Formula & Symmetry & Case & Method & Result \\
\hline
GdTl & P4/mmm & (001)-oriented surface, Tl termination above Gd & DFT-r2SCAN & work function φ 4.0 eV \\
ZnNiPdF$_6$ & P$\bar{3}$1c & (10$\bar{1}$2)-oriented surface, 2 F termination above 2 F and ZnNi & r2SCAN+U & surface formation energy 0.7 J m⁻² \\
MgZnTeSe & R3m & Cr on Mg's site & r2SCAN+rVV10 with HSE06 band edges & trap level E$_t$ − E$_v$ (+1/0) 0.28 eV; trap depth E$_c$ − E$_t$ (+1/0) 2.26 eV; trap level E$_t$ − E$_v$ (0/-1) 1.52 eV; trap depth E$_c$ − E$_t$ (0/-1) 1.02 eV \\
Nd$_2$Ta$_2$O$_7$Cl$_2$ & C2/m & (010)-oriented surface, Nd$_2$Ta$_2$O$_7$Cl$_2$ termination above Nd$_2$Ta$_2$O$_7$Cl$_2$ & DFT-r2SCAN & surface formation energy 1.1 J m⁻² \\